formula  space group  system  theory  remark  result
amorphous In-Ga-Zn oxide (In:Ga:Zn = 1:3:6)  -  O atom (neighbours Ga at 1.77 Å (which has 4 O), Zn at 1.92 Å (4 O), Zn at 2.11 Å (4 O); 2.22 Å from the defect) at an O vacancy holding one H (charge +1; as H on metal; the missing O was bonded to 2 Ga and 2 Zn; nearest metals Zn at 1.8 Å, Ga at 1.9 Å, Ga at 2.4 Å, Zn at 2.4 Å and Ga at 3.5 Å)  HSE06 ΔSCF on r2SCAN geometries  not checked against measurements; a learned potential made the glass; without the cell's charged background, about 0.2 eV higher per unit of positive charge  core-level O 1s binding-energy shift (relative to its element's mean in the defect-free film) 0.11 eV
amorphous phase of GeSe  -  reaction Ge-Se + HF → Ge-F + H-Se of one molecule with one Ge-Se bond, at one 2.4 Å bond picked as typical, with the attacked Ge bonded to 2 Se and 2 Ge, and the leaving Se to 2 Ge at an angle of 96° to the bond  r2SCAN on r2SCAN+rVV10 geometries  not checked against measurements; a learned potential made the glass  energy of the molecule beside the bond before it reacts (relative to the free gas and the empty glass) -0.24 eV
Cu GB diffusion in fcc Rh (along the Σ3(111)[1-10] STGB)  -  -  r2SCAN meta-GGA  this method missed its lab check  migration barrier of the pair of substitutional Cu and a vacancy on Rh sites (along [1-10]) 1.51 eV; migration barrier of the pair of substitutional Cu and a vacancy on Rh sites (along [11-2]) 1.51 eV
ZrB2 (zirconium boride)  P6/mmm  Mn diffusing by the vacancy mechanism, on Zr's site, paired with a vacancy of Zr  PBEsol on r2SCAN geometries  the same calculation in r2SCAN missed its lab check; may not be converged with the cell's size  activation energy of diffusion at a fixed vacancy concentration 5.02 eV
gaseous Si(CH2Ph)(OMe)3  -  name: (benzyl)trimethoxysilane  binary-encounter-Bethe (BEB) theory on G0W0 levels//ωB97X-D3(BJ)  not checked against measurements  total electron-impact ionization cross section at 70 eV 34.0 Å²; total electron-impact ionization cross section at 100 eV 33.3 Å²; total electron-impact ionization cross section at 200 eV 26.7 Å²; total electron-impact ionization cross section at 500 eV 15.8 Å²; total electron-impact ionization cross section at 1000 eV 9.60 Å²
Al(C2H5)2Br adsorbed on Al-terminated D023-ZrAl3(110)  -  -  rev-vdW-DF2  some starts fell apart, so it may be short-lived  shortest bond from adsorbate Al to surface Al 2.75 Å; shortest bond from adsorbate Al to surface Zr 2.85 Å; shortest bond from adsorbate Br to surface Al 2.52 Å; shortest bond from adsorbate C to surface Al 2.11 Å; Al-Br bond length within the adsorbate 2.65 Å; longest Al-C bond length within the adsorbate 2.48 Å
[Au(HSO4)(H2O)3]²⁺(aq)  -  square planar, singlet, ligand bound by 1 sulfuryl O, protonated at sulfuryl O; ligand, in any protonation state: sulfate  B3LYP-D4/C-PCM with no outer waters  -  O-H bond length of the most positive H 0.981 Å; zero-point energy 282.9 kJ/mol; coordination number of Au 4
adsorbate-free rutile-type TiO2(110)  -  ordered monolayer of the carboxylic acid C7H6O2 (R-COOH → RCOO* + H*, R = phenyl, H* on a surface anion), 2.61 molecules per nm², 1 per cell  BEEF-vdW on rev-vdW-DF2 geometries  this kind of calculation missed its lab check; sensitive to the slab's thickness; such changes were mostly too negative  change in work function on coating (the step in the vacuum level, with no band bending) -1.73 eV
isolated W_ad on Cu(100) with a 1/4 ML C adlayer  -  -  transition-state theory on r2SCAN+rVV10  not checked against measurements; the adatom is metastable, as it's lower once it enters or rearranges the surface; functionals disagree on its spin; the added element's arrangement is assumed  rate per path of hopping in the easiest direction (25 °C) 2500 s⁻¹; rate per path of hopping in the easiest direction (100 °C) 160000 s⁻¹; rate per path of hopping in the easiest direction (250 °C) 1.9e+07 s⁻¹; rate per path of hopping in the easiest direction (400 °C) 2.6e+08 s⁻¹
H-terminated Ge(111) surface, one H atop each top Ge atom, after Br substitution of 0.8 H nm⁻²  -  1.25 nm² cell  HSE06//r2SCAN+rVV10  r2SCAN+rVV10 missed its lab check on level shifts  highest occupied level of the slab's upper half (relative to vacuum) -5.00 eV; lowest unoccupied level of the slab's upper half (relative to vacuum) -3.83 eV
beta-gallia  C2/m  K-for-Ga substitution, charge +2, spin 2, on the Ga site with 4 O at a mean 1.84 Å, about C1 symmetry, nucleus: O with 2 Ga at 1.85 to 1.87 Å and 1 K at 2.29 Å, 3.77 Å from the atom with the most spin  r2SCAN on HSE06 geometries  a lower, rearranged state exists; the ground state is unsure  net spin on the atom (in its Voronoi cell) 0.613 electrons
amorphous Ga-Zn oxide (Ga:Zn = 1:1)  -  Ga atom (bonded to 4 O at 1.82 to 1.90 Å) (the lower in coupling of 2 such), defect-free, quenched sample 7  r2SCAN meta-GGA  such values missed their lab check; a learned potential made the glass  quadrupole coupling C_Q of ⁷¹Ga 21.8 MHz; field-gradient asymmetry η 0.61
hexagonal La2O3  P-3m1  Ga on La's site, in the growth that favours it most, with chemical potentials relative to the elements of -4.15 eV for Ga and -7.53 eV for La  r2SCAN with HSE06 band edges  not checked against measurements  formation energy with Fermi level at valence band top (charge +2) -0.63 eV; formation energy with Fermi level at valence band top (charge 0) 1.33 eV; formation energy with Fermi level at valence band top (charge -1) 5.75 eV; formation energy with Fermi level at valence band top (charge -2) 9.34 eV; formation energy with Fermi level in mid gap 1.33 eV
amorphous phase of WO3  -  one H2 molecule, at one cell's bottleneck, centred 3.05 Å from the nearest atom of the undisturbed glass, closest contact H to O 3.07 Å  r2SCAN+rVV10  not checked against measurements; a learned potential made the glass; its cells are open ones, with large voids; a lower path may be missing; the top is approximate, as no saddle converged  barrier to permeation (highest point of the easiest path through the glass, relative to the free gas) -0.06 eV; zero-point correction to the barrier to permeation 0.03 eV
interstitial Cl in the subsurface of Al/Co-terminated CoAl(110)  -  1.5 Cl atoms/nm², most stable site 2.15 to 4.3 Å deep  BEEF-vdW on rescaled rev-vdW-DF2 geometries  the same calculation in rev-vdW-DF2 missed its lab check on pure metals; magnetic, but relaxed without spin  absorption energy (Cl taken from gaseous HCl minus ½ H2, negative if exothermic) 7.18 eV; energy relative to Cl on the surface 8.50 eV
bare Ni(111)  -  ordered monolayer of the carboxylic acid C5H10O2 (R-COOH → RCOO* + ½ H2, R = butyl), 3.85 molecules per nm², 1 per cell  optB88-vdW on rev-vdW-DF2 geometries  not checked against measurements; uncertain by about 0.2 μB  change in the ferromagnetic slab's spin moment on coating 0.1 μB per molecule
a-InGaZnO4 terminated by OH at an areal density of 6.9 nm⁻²  -  band of the O-H stretch of OH bonded to Ga (2 modes per cell) at the reacting site before the step O-H* + O-AlCl2* → (O)2AlCl* + HCl (earlier: AlCl3 monomer binds at O-H and loses Cl as HCl), 1.2 nm² cell  r2SCAN+rVV10  such values missed their lab check in r2SCAN+rVV10; one small patch, and a learned potential made the glass; other bonds also changed, which the equation doesn't show  harmonic wavenumber (intensity-weighted mean) 3806 cm-1; anharmonic wavenumber (Morse estimate) 3620 cm-1; harmonic wavenumber with D in place of H 2771 cm-1
the reaction SiH2Cl2* → SiHCl2* + H* on Si-terminated C54-TiSi2(111) precovered with 3.9 (Cp) per nm²  -  1.82 nm² cell  RPBE//rev-vdW-DF2  the layer has a lower arrangement that the search missed; the barrier may be too high, as the path starts above the reactants' lowest state; the surface itself rearranges; the layer rearranges into a higher form than its reference, and a lower one may exist; the saddle is mainly another motion than the bond's breaking; the reactant is unbound in this method, so this means little  activation barrier from the adsorbed reactant 1.82 eV
SiC (carborundum)  F-43m  F_C at the Si-core Lomer edge dislocation, Burgers vector 1/2⟨110⟩, line along ⟨110⟩, glide plane (001), core structure: 5/7 ring, one defect per 12.3 Å of line  dielectric-dependent r2SCAN hybrid on r2SCAN geometries  the same calculation in r2SCAN missed its lab check in Si; the crystal between the cell's cores is strongly sheared  binding energy to the dislocation (positive if they attract, Fermi level at mid-gap, charge +1 at the core and +2 in the bulk) 3.41 eV
hydroxylated monoclinic ZrO2 (-111) facet with 4.5 μ-OH groups per nm²  -  Hf atom (bonded to 4 N, and to 2 O of the surface) of intact adsorbed Hf(NEtMe)4, coverage 0.75 per nm²  r2SCAN ΔSCF on r2SCAN+rVV10 geometries  not checked against measurements; at best metastable, as a reacted form is lower; a bond of the surface opens; less sure for a transition metal in a compound  core-level Hf 4f7/2 binding-energy shift (relative to Hf bonded to 4 N in gaseous Hf(NEtMe)4) 0.13 eV; initial-state part of the Hf 4f7/2 shift (relative to Hf bonded to 4 N in gaseous Hf(NEtMe)4) 1.13 eV; final-state (screening) part of the Hf 4f7/2 shift (relative to Hf bonded to 4 N in gaseous Hf(NEtMe)4) -1.00 eV
α-cristobalite SiO2(101) slab bearing 4.9 single silanols (≡Si-OH) per square nanometer of surface  -  band of the Si-O stretch of OH bonded to Si (mixed with the bend of OH bonded to Si; motion of the slab's own bonds; the lower in wavenumber of 2 such; one mode per cell) at the reacting site before the step O-MoOCl3* + H → O-MoOCl2* + HCl (earlier: MoOCl4 binds at O-H and loses Cl as HCl), 1.6 nm² cell  rev-vdW-DF2  such values missed their lab check in r2SCAN+rVV10; less sure, as it couples to atoms that were held  harmonic wavenumber 850 cm-1
an O vacancy near the interface of SiO2 on the polar faces of 4H-SiC (model 3)  -  0.8 Å into the amorphous SiO2 from interface 1, the Si face, (0001), of 4H-SiC against SiO2, at a site bonded to 2 Si, Fermi level at the VBM of 4H-SiC, against O2 molecules  r2SCAN meta-GGA  one site in one model; the carrier is trapped on other atoms nearby; not checked against measurements  formation energy (charge -1) 7.60 eV
SiH3 on Si-terminated PtSi(011) (cell axes b < a < c) pre-covered with 5.1 F/nm²  -  1.58 nm² cell  rev-vdW-DF2  -  net Bader charge on the adsorbate 0.39 e; work function change on adsorption -0.11 eV; highest harmonic wavenumber of the adsorbate 2193 cm-1
Al(C2H5)3 adsorbed on Al-terminated RuAl(100) precovered with 2.5 Me-amd per nm²  -  1.61 nm² cell, Me-amd: N,N'-dimethylacetamidinate  rev-vdW-DF2  -  net Bader charge on the adsorbate -0.39 e; work function change on adsorption 0.23 eV; highest harmonic wavenumber of the adsorbate 3007 cm-1